DFT results

Compound  System  Functional  Remark  Mean Bader charge (added H bonded to 1 O) [e]  Mean H-O bond length (added H bonded to 1 O) [Å]
initially clean m-HfO₂(001) with 8.5 HBr/nm² adsorbed (rearranged structure)  simulation cell with a 1.05 nm² cross-section parallel to the surface  r2SCAN+rVV10  a rebuilt layer, which a real surface needn't reach  0.62  0.975